| formula | symmetry | theory | result |
|---|---|---|---|
| BaIrH₆ | R3̄m | r²SCAN | D_calc 5.760 g cm⁻³; mean nearest-neighbour distance 1.794 Å; cell parameter a 6.947 Å; lattice parameter c 6.944 Å; average first-shell bond length around the H site 1.666 Å |
| InGaAl3As5 | Imm2 | r2SCAN+rVV10 | E_form -0.51 eV/atom |